Sr3Al2As4 (space group C2/c), interstitial As | r²SCAN+rVV10 with HSE06 band edges | unpaired electrons (charge +1) 0.00 | unpaired electrons (charge 0) 1 | unpaired electrons (charge -1) 0.00
yttrium thiophosphate (space group I4₁/acd, #142), Y-site Ca (Ca_Y), Wyckoff site 8a, x = 0, y = 0.25, z = 0.38 | r²SCAN with HSE06 band edges | unpaired electrons (charge +1) 0.00 | unpaired electrons (charge 0) 1 | unpaired electrons (charge -1) 0.00